[CCSD(T)//ωB97X-D3(BJ)] the gas-phase dissociation MoCl3Br → MoCl3 + Br (remark: not checked against measurements; some of this molecule's thresholds have a large triples correction): D_0 = 2.74 eV
[B3LYP-D4/C-PCM] the second transition state in the aqueous cleavage of the Si-C bond of Si(OH)3-CH2Si(OH)3 (a cluster model of SiC or SiCO) by OH⁻, 3 further explicit waters, etchant at 1 mol/L, associative path; at this point: Si-C breaks and H transfer: Si–C_LG distance (LG: leaving group) = 2.793 angstrom, absolute value of the imaginary frequency = 217 cm-1
[HSE06 on r2SCAN+rVV10 geometries] Pca2_1 HfO2:(Y,Si) with 6.25% Y and 3.12% Si on the cation sublattice and 1.56% charge-compensating V_O on the O sublattice, σ = 0, Hf29Y2SiO63 SQS (one configuration), homogeneous P reversal through P4_2/nmc (remark: not checked against measurements): transition-state energy for polarization switching, relative to the initial polar state = 56.2 meV per formula unit
[rev-vdW-DF2] Ge substituting for one Mo atom at a depth of 1.1 Å in Si-terminated tetragonal MoSi2(112), Ge displaced from the lattice site after relaxation (remark: metastable, as the impurity lies lower away from the site): Ge height above the topmost atoms of the clean surface = 1.15 angstrom, Ge off-centering distance = 2.38 angstrom, Ge–Si nearest-neighbour distance = 2.45 angstrom, Ge Bader charge = 0.06 e, maximal displacement magnitude among host atoms = 0.55 angstrom